Computed values

1. tetragonal CrN (I4/mmm), -1.2% biaxial strain parallel to (001): r2SCAN electronic density of states near the Fermi level (within about 0.4 eV) 0.191 states/eV per atom, largest local magnetic moment (spin contribution) 2.484 μB; vs experimental value: unstrained CrN (orthorhombic, Pnma): ordered moment 2.4 μB (for Cr)
2. trigonal Al3B5N8 (P3m1): PBE+D3(BJ) electronic density of states near the Fermi level (within about 0.4 eV) 0.175 states/eV per atom
3. orthorhombic InAgO (Cmme): r2SCAN electronic density of states near the Fermi level (within about 0.4 eV) 0.132 states/eV per atom
4. orthorhombic CoNi3Si8 (Cmmm): PBE electronic density of states near the Fermi level (within about 0.4 eV) 0.190 states/eV per atom
5. hexagonal HfVS4 (P-6m2), ferromagnetic: PBE+D3(BJ) electronic density of states near the Fermi level (within about 0.4 eV) 0.340 states/eV per atom, electron spin polarization in an energy window around EF -18.89 %, largest local magnetic moment (spin contribution) 0.817 μB
6. TaNb3Se8 (Cmmm): PBE electronic density of states near the Fermi level (within about 0.4 eV) 0.590 states/eV per atom
7. trigonal TiMo3Se3Te5 (P3m1), -1.5% biaxial strain parallel to (0001): rev-vdW-DF2 electronic density of states near the Fermi level (within about 0.4 eV) 0.344 states/eV per atom, energy difference ΔE with respect to the unstrained lattice 5.257 meV per atom, avg. in-plane stress (+ = tension) -2.270 GPa
8. La5Pb3 (P63/mcm), +2.4% biaxial strain in the (0001) plane, other dimensions held: PBE electronic density of states near the Fermi level (within about 0.4 eV) 1.159 states/eV per atom, energy difference ΔE with respect to the unstrained lattice 14.57 meV per atom, avg. in-plane stress (+ = tension) 2.581 GPa
9. trigonal CuAl5 (P-3m1), uniaxially strained by -4.5% along [0001]: LDA (remark: doubtful) electronic density of states near the Fermi level (within about 0.4 eV) 0.336 states/eV per atom
10. monoclinic Nb6C5, +2.4% (001) biaxial strain, out-of-plane dimension fixed: optB88-vdW electronic density of states near the Fermi level (within about 0.4 eV) 0.361 states/eV per atom
11. monoclinic Pt4Se7Te (Cm): LDA electronic density of states near the Fermi level (within about 0.4 eV) 0.294 states/eV per atom
12. NbZrSi2O8 (I-4m2): AM05 (remark: doubtful) electronic density of states near the Fermi level (within about 0.4 eV) 0.247 states/eV per atom
13. monoclinic Mo3ReS5Se3 (Pm), +2% [010] uniaxial strain, lateral dimensions fixed: PBE+D3(BJ) (remark: doubtful) electronic density of states near the Fermi level (within about 0.4 eV) 0.282 states/eV per atom
14. tetragonal ZnCuO2 (P4mm): LDA (remark: doubtful) electronic density of states near the Fermi level (within about 0.4 eV) 0.320 states/eV per atom
15. tetragonal MoFe2Al (I4/mmm): PBE electronic density of states near the Fermi level (within about 0.4 eV) 0.661 states/eV per atom, largest local magnetic moment (spin contribution) 1.227 μB
16. hexagonal Co6ZrSiGe5 (P-6m2): r2SCAN electronic density of states near the Fermi level (within about 0.4 eV) 0.576 states/eV per atom
17. orthorhombic In2Ga (Fmmm), Fmm2-ordered: PBE electronic density of states near the Fermi level (within about 0.4 eV) 0.426 states/eV per atom
18. orthorhombic IrPtO4 (Pmmm), -1% biaxial strain parallel to (001): PBE electronic density of states near the Fermi level (within about 0.4 eV) 0.495 states/eV per atom, energy difference ΔE with respect to the unstrained lattice 4.345 meV per atom, avg. in-plane stress (+ = tension) -6.165 GPa
19. orthorhombic Ti2TaRu3 (Cmmm), shear strain of +2.25% between the [001] and [100] directions: optB88-vdW (remark: doubtful) electronic density of states near the Fermi level (within about 0.4 eV) 0.598 states/eV per atom
20. trigonal Sn4STe7 (P3m1), with the lattice vectors of Mo4STe7: rev-vdW-DF2 electronic density of states near the Fermi level (within about 0.4 eV) 0.645 states/eV per atom
21. hexagonal TaWMo2Se8 (P-6m2), -0.8% biaxial strain parallel to (0001): GFN1-xTB (tight binding) electronic density of states near the Fermi level (within about 0.4 eV) 0.295 states/eV per atom, energy difference ΔE with respect to the unstrained lattice 1.334 meV per atom, avg. in-plane stress (+ = tension) -1.399 GPa
22. orthorhombic WVO4 (Cmmm), ferromagnetic (010) planes stacked antiferromagnetically: PBEsol electronic density of states near the Fermi level (within about 0.4 eV) 0.574 states/eV per atom, largest local magnetic moment (spin contribution) 1.454 μB
23. cubic Ag3AsO4 (P-43n): SCAN electronic density of states near the Fermi level (within about 0.4 eV) 0.270 states/eV per atom
24. cubic Fe3AlH (Pm-3m), ferromagnetic: revPBE electronic density of states near the Fermi level (within about 0.4 eV) 0.723 states/eV per atom, electron spin polarization in an energy window around EF -66.03 %, largest local magnetic moment (spin contribution) 2.047 μB
25. NbWTi2O8 (P2/m), +1% biaxial strain in the (010) plane: PBEsol electronic density of states near the Fermi level (within about 0.4 eV) 0.475 states/eV per atom, energy difference ΔE with respect to the unstrained lattice 2.420 meV per atom, avg. in-plane stress (+ = tension) 4.087 GPa
26. Si7C6Ge (Cm), at 8 GPa: GFN1-xTB (tight binding) electronic density of states near the Fermi level (within about 0.4 eV) 0.141 states/eV per atom
27. monoclinic WMoS4 (Pm), +2.4% (001) biaxial strain, out-of-plane dimension fixed: GFN1-xTB (tight binding) electronic density of states near the Fermi level (within about 0.4 eV) 0.356 states/eV per atom
28. rhombohedral Hf2WSiO8 (R3m): r2SCAN (remark: doubtful: a missing or small moment may come from starting with too little spin, or none) electronic density of states near the Fermi level (within about 0.4 eV) 0.367 states/eV per atom
29. alpha-Ta5Si3: optB88-vdW electronic density of states near the Fermi level (within about 0.4 eV) 0.373 states/eV per atom
30. orthorhombic Pb3ZrNb2O9 (Cmmm), with the lattice vectors of Pb3ZrTi2O9: r2SCAN electronic density of states near the Fermi level (within about 0.4 eV) 0.295 states/eV per atom
31. tetragonal Co3NiSi8 (I4/mmm): PBE (remark: doubtful) electronic density of states near the Fermi level (within about 0.4 eV) 0.269 states/eV per atom
32. Ta4InTe4Se4 (F-43m): PBEsol (remark: doubtful) electronic density of states near the Fermi level (within about 0.4 eV) 0.414 states/eV per atom